{"compound": "CuAg2PS4", "space_group": "Pmn21", "method": "a search for surface states (r²SCAN)", "remark": "may differ on a face or cut of like energy", "calculated energy range of the band gap covered by surface states [eV]": 0.00, "calculated extension of filled surface states into the gap from the valence band edge [eV]": 0.00, "calculated intrusion of empty surface bands into the bulk gap [eV]": 0.00}
{"compound": "La3Si4", "space_group": "Immm", "system": "(001) surface", "method": "r2SCAN", "E_surf [J/m^2]": 0.68}
{"compound": "ZrTe3", "space_group": "P21/m", "method": "vdW-DF-cx", "net spin moment [μB/atom]": 0.00}
{"compound": "Ca4FeO6", "space_group": "R-3c", "method": "HSE06", "calculated minimum direct energy gap [eV]": 2.83}
{"compound": "Ti7Zn8YF48", "space_group": "R-3", "method": "r2SCAN", "enthalpy of formation [eV/atom]": -3.25}
{"compound": "inverse spinel SnZn2O4", "space_group": "Imma", "system": "gap: HSE06, wavelength: 589, thickness: 500", "method": "r²SCAN with independent particles and HSE06's gap, where absorption reaches 1 per μm", "remark": "1.03 eV above the gap", "optical absorption edge taken at α = 1 μm⁻¹ [eV]": 3.84}
{"compound": "Cu2PdTi2", "space_group": "P4/nmm", "system": "(110) surface plane", "method": "the study of adsorption in HSE06+D4 (starting from r²SCAN's structures)", "energy of adsorption of chlorine from D4-corrected HSE06 [eV]": -2.57}
{"compound": "Bi2Ba3O8", "space_group": "R-3m", "method": "HSE06", "enthalpy of formation [eV/atom]": -1.73}
{"compound": "CuAu-ordered CuAlSe2", "space_group": "P-4m2", "method": "an optimally tuned hybrid (PBE-based, with a spin-orbit correction)", "calculated lowest direct band gap minus fundamental band gap from the optimally tuned hybrid [eV]": 0.00}
{"compound": "TaLiO2", "space_group": "P63/mmc", "method": "HSE06", "calculated bandgap energy [eV]": 2.68}
{"compound": "Pd3SrLi9", "space_group": "C2/m", "system": "compare: elements", "method": "PBEsol", "PBEsol equilibrium volume [Å³/atom]": 17.45, "E_f (PBEsol) [eV/atom]": -0.250}
{"compound": "WThB4", "space_group": "Cmmm", "system": "(131) surface plane", "method": "r²SCAN+rVV10", "E_surf [J/m^2]": 2.57}